Simulation summary

Calculations on an O atom (of a hydroxyl; neighbours Zn at 1.99 Å (which has 4 O), Zn at 2.07 Å (4 O), In at 2.17 Å (5 O); H at 1.022 Å; 1.02 Å from the defect) at interstitial H (charge +1; as a hydroxyl; nearest metals Zn at 2.4 Å, Zn at 2.5 Å, Zn at 2.5 Å, Zn at 2.6 Å and In at 2.7 Å) in amorphous In-Zn-O with In:Zn = 1:5 with LAK ΔSCF on r²SCAN geometries (remark: a learned potential made the glass; without the cell's charged background, about 0.2 eV higher per unit of positive charge) yield a XPS chemical shift ΔE<sub>b</sub> of the O 1s level relative to its mean in the defect-free film of 1.44 eV.

Calculations on an O atom (bonded to 2 Si at 1.60 to 1.62 Å with an angle of 153°; 3.3 Å from the defect's centre; 3.0 Å into the amorphous SiO2 from the interface at the Ga face (0001) of GaN) at a Ga dangling bond (backed by three N) with added F (charge 0; at the interface at the Ga face (0001) of GaN) in a stack of polar-oriented GaN with SiO<sub>2</sub> overlayers with PBEsol ΔSCF on HSE06 geometries (remark: atoms' shifts narrowly missed their lab check; one small model of the interface) yield an O 1s binding energy shift with respect to the same atom without the defect of -0.21 eV, an initial-state component of the O 1s CLS vs. the same atom in the defect-free cell of -0.30 eV and a final-state relaxation contribution to the O 1s BE shift vs. the same atom with no defect of 0.09 eV.

With LAK ΔSCF on r²SCAN geometries, we obtain for an O atom (neighbours Ga at 1.91 Å (which has 4 O), Ga at 1.92 Å (4 O), Ga at 1.98 Å (4 O); 2.19 Å from the defect) at an O vacancy (charge +2; the missing O was bonded to 3 Ga; nearest metals Ga at 1.8 Å, Ga at 1.8 Å, Ga at 2.3 Å, Zn at 3.3 Å and Zn at 3.4 Å) in amorphous Ga-Zn oxide (Ga:Zn = 1:1) (remark: not checked against measurements; a learned potential made the glass; includes a lasting rearrangement of the glass; without the cell's charged background, about 0.2 eV higher per unit of positive charge) a XPS chemical shift ΔE<sub>b</sub> of the O 1s level relative to its mean in the defect-free film of 1.16 eV.

Calculations on an O atom (neighbours Zn at 1.88 Å (which has 4 O), Zn at 2.01 Å (4 O), In at 2.17 Å (4 O), In at 2.38 Å (4 O); 2.62 Å from the defect) at an O vacancy holding one H (charge -1; as H on metal; the missing O was bonded to 1 In, 1 Ga and 2 Zn; nearest metals Ga at 1.9 Å, Zn at 2.1 Å, In at 2.4 Å, Zn at 2.6 Å and In at 3.3 Å) in a-InGaZnO (In:Ga:Zn = 1:1:4) with LAK ΔSCF on r²SCAN geometries (remark: not checked against measurements; a learned potential made the glass; it may ionize in a larger cell; metals trap two of the electrons, and in HSE06 such forms are almost never as stable as charge +1; without the cell's charged background, about 0.2 eV higher per unit of positive charge) yield a XPS chemical shift ΔE<sub>b</sub> of the O 1s level relative to its mean in the defect-free film of -0.64 eV.